{"compound": "La-doped InGaZnO4 (R3m, 11.1% of Ga sites substituted, 1.4×10²¹ cm⁻³)", "system": "crystal with Ga and Zn in separate layers, periodic array of neutral dopants, at the undoped r2SCAN lattice, no spin-orbit coupling", "method": "LAK on r²SCAN geometries", "remark": "not checked against measurements", "band velocity relative to the undoped band's (corrected for the array's band folding, conduction band, at the level that one electron per dopant would reach)": 0.99, "spectral weight kept by the unfolded band (conduction band, at the level that one electron per dopant would reach) [%]": 90, "share of the band on La (conduction band, at the level that one electron per dopant would reach) [%]": 1.9, "share of the band on the replaced atom before doping (conduction band, at the level that one electron per dopant would reach) [%]": 1.9}
{"compound": "cubic BN (F-43m) with C on 6.25% of the N sites (5.3×10²¹ cm⁻³)", "system": "periodic array of neutral dopants, at the undoped r2SCAN lattice, no spin-orbit coupling", "method": "r²SCAN", "remark": "not checked against measurements; the mass is rough, as the band is strongly mixed", "band velocity relative to the undoped band's (corrected for the array's band folding, at the Fermi surface)": 0.96}